Computed values

crystal & case & method & remark & result \\
\hline
one additional N atom incorporated in an amorphous Ti₃₅Al₁₅N₅₀ matrix & in one cell, at the highest saddle of the easiest endless path, with nearby atoms Ti 1.81, Ti 1.98, Ti 2.23 Å away & r2SCAN & a learned potential made the glass & net Bader charge of the nitrogen atom -1.35 e; approximate partial volume of N 14.9 Å3; largest displacement magnitude among host atoms (on N) 0.94 angstrom \\
P on Si's site near the interface of SiO2 on Si0.75Ge0.25(001) strained to Si & 1.1 Å into the amorphous SiO2 from interface 1, at a site bonded to 4 O & HSE06 & one site in one model; one charge is only metastable; this method missed its lab check & defect level (+1/-1) above EV of a-SiO₂ 4.73 eV; trap depth below the conduction band of amorphous SiO₂, +1/-1 transition 2.74 eV \\